crystal, symmetry, theory, R at λ = 450 nm [%], R at λ = 550 nm [%], R at λ = 633 nm [%], R at λ = 650 nm [%]
CrMn6Ge6, P6/mmm, r2SCAN, 48, 51, 52, 52
Pd5Sb2, "C2/m, No. 12", r2SCAN, 48, 53, 55, 56
In6MgBa, "P4/mmm, No. 123", r2SCAN, 67, 65, 66, 66
PtAs2, "Pnnm, No. 58", r2SCAN, 52, 52, 51, 51
In3Ni5Ge2, "Cmcm, No. 63", r2SCAN, 42, 45, 51, 51
Ba2FeCmO6, "Fm-3m, No. 225", r²SCAN+U, 9, 10, 28, 31
HfTeSe, "P21/m, No. 11", r²SCAN+rVV10, 28, 49, 49, 49
Nd2CuO4-type PdLa2O4, -, r2SCAN, 16, 14, 12, 12
Pt4RhMg5, "P4/mmm, No. 123", r2SCAN, 60, 67, 71, 71
beta-PbLi, "Pm-3m, No. 221", r2SCAN, 95, 96, 97, 97
RhRuBaP2, "I-4m2, No. 119", r2SCAN, 38, 43, 43, 42
PdNiTi, "C2/m, No. 12", r2SCAN, 57, 51, 50, 49